harmonic transition-state theory on rev-vdW-DF2 run on (CH3)3CNH2* → CH3C(CH2)(CH3)NH2* + H* on acac-precovered Ru(0001) (2.5 acac/nm²), 1.59 nm² cell, acac: acetylacetonate (remark: this method missed its lab check on clean surfaces' barriers; any barrier to entering the layer is left out; may be too fast, as any rise to the separated fragments isn't counted) finished: log10 of the reactive sticking coefficient at 300 °C, neglecting site blocking by the layer = -1.5
LAK on r2SCAN geometries run on low-density a-InGaZnO4 (ρ = 5.53 g/cm³), H atom (neighbours Zn at 1.75 Å (which has 3 O), Zn at 1.77 Å (3 O); nearest O at 2.56 and 2.71 Å) at an O vacancy with one H 2.1 Å away (charge 0; as H on metal; the missing O was bonded to 2 In and 1 Zn; the metals nearest to the vacant site are In at 2.1 Å, In at 2.1 Å, Zn at 2.4 Å, Zn at 3.6 Å and Zn at 3.6 Å) (remark: not checked against measurements; a learned potential made the glass; the structure isn't a minimum in HSE06; it may ionize in a larger cell; this form is never the stable one in HSE06) finished: A_iso(¹H) = 66.2 MHz, weakest principal hyperfine coupling to the hydrogen-1 nucleus = 63.8 MHz, A_mid(¹H) (hyperfine principal value of intermediate magnitude) = 64.6 MHz, largest-magnitude eigenvalue of the ¹H hyperfine matrix = 70.2 MHz
r²SCAN run on silicon carbide (F-43m), substitutional N on the Si site at the C-core 90° Shockley partial, Burgers vector 1/6⟨112⟩, line along ⟨110⟩, glide plane (111), core structure: glide set, with the double-period reconstruction, one defect per 12.3 Å of line (remark: not checked against measurements) finished: ε(+1/0) − E_VBM,bulk at the core = 1.12 eV, ε(0/-1) − E_VBM,bulk at the core = 1.55 eV, charge transition level ε(+1/0) in the bulk, relative to the VBM = 1.35 eV
r2SCAN+rVV10 run on densified a-SiO2, reaction Si-O + HCl → Si-Cl + H-O of one molecule with one Si-O bond, a single typical 1.63 Å bond between the attacked Si (bound to 4 O) and the leaving O (bound to 2 Si, bond angle 124°) (remark: the glass is a bond-switching model) finished: ZPVE contribution to the reactant-complex energy (w.r.t. the infinitely separated molecule and glass) = 0.09 eV